the reaction BOH* → OH* + B* on Ru(0001) | harmonic transition-state theory on r2SCAN+rVV10//rev-vdW-DF2 (remark: the same calculation in rev-vdW-DF2 missed its lab check on barriers) | log10 of the forward rate constant in s⁻¹ (200 °C) -7.6 | log10 of the forward rate constant in s⁻¹ (300 °C) -4.3 | log10 of the forward rate constant in s⁻¹ (400 °C) -1.9 | log10 of the backward rate constant in s⁻¹ (300 °C, per site at unit coverages) 4.5
*CH2NH → *CH2N + *H over Mo(110) | harmonic transition-state theory on optB88-vdW//rev-vdW-DF2 (remark: the same calculation in rev-vdW-DF2 missed its lab check on barriers) | log10 of the forward rate constant in s⁻¹ (200 °C) 4.2 | log10 of the forward rate constant in s⁻¹ (300 °C) 5.8 | log10 of the forward rate constant in s⁻¹ (400 °C) 7.0 | log10 of the backward rate constant in s⁻¹ (300 °C, per site at unit coverages) -0.7 | log10 of the reaction probability per collision from the gas (300 °C) 0.0